When a complex of a substitutional O impurity at the N site and a substitutional O impurity at the N site in aluminum nitride (defect charge -1, electron spin 1/2, point symmetry ~C1) is calculated with PBEsol on HSE06 geometries (remark: this charge is never the stable one), the net spin on all the Al atoms is 0.67 electrons, the net spin on all the N atoms is 0.30 electrons and the net spin on all the O atoms is 0.03 electrons.
When F on O's site next to Ge on Al's site in α-Al2O3 [R-3c] (charge +1, spin 1/2, about C1 symmetry) is calculated with PBEsol on HSE06 geometries (remark: this charge is never the stable one), the net spin on all the Al atoms is 0.02 electrons, the net spin on all the F atoms is 0.09 electrons, the net spin on all the Ge atoms is 0.41 electrons and the net spin on all the O atoms is 0.48 electrons.